Computed values

According to SevenNet-l3i5 (machine-learned potential), TaSiC₂ in No. 186 has a lowest q = 0 optical phonon frequency ν_opt (minus sign if imaginary) of 53.91 cm^-1.